DFT results

1. BaMoF6 (R-3m, no. 166), (11-20)-oriented surface, 11.2 Å film: r²SCAN electron affinity 5.42 eV